Simulation summary

* VW4 (space group R-3m): PET-OMAD-S (machine-learned potential) E$_f$ -0.07 eV/atom
* Al1 Ga1 O2 P2 Zn2 (space group Pc): r2SCAN meta-GGA calculated VBM–CBM gap 1.58 eV
* Ba1 Co2 Ge2 (space group I4/mmm), same cell size and shape as CaCo$_2$Ge$_2$: MACE-MPA-0 (machine-learned potential) lowest zone-center optical phonon frequency (negative if imaginary) 130.7 cm⁻¹
* Sc$_2$Se$_3$ (scandium(III) selenide) (space group Immm): DFT (PBEsol) (remark: without LO-TO splitting) highest optical phonon frequency at Γ 278 cm⁻¹
* PtO (space group P42/mmc): r2SCAN meta-GGA (remark: doubtful: two programs disagree under PBEsol) unit-cell parameter c 5.295 Å; vs measured: a = 3.04, c = 5.34 Å (tetragonal)
* Ag2 Mg3 Sr1 (space group P6/mmm): r2SCAN meta-GGA electronic density of states near the Fermi level (within about 0.2 eV) 0.498 states/eV per atom, directionally averaged bare plasma frequency 5.867 eV, bare in-plane plasma frequency ω$_p$,ab 5.187 eV, free-carrier plasma energy in the c direction 7.034 eV, directionally averaged resistivity–mean free path product 12.47 10⁻¹⁶ Ω m², in-plane ρλ product 14.84 10⁻¹⁶ Ω m²
* I2 Li1 O6 Rb1 (space group Pm): HSE06 hybrid DFT (remark: without LO-TO splitting) highest optical phonon frequency at Γ 855 cm⁻¹
* SiP (space group R-3m): HSE06+D3(BJ) E$_f$ -0.15 eV/atom; vs measured: SiP (Cmc21): formation enthalpy -61.9 kJ/mol, or -0.321 eV/atom (298 K)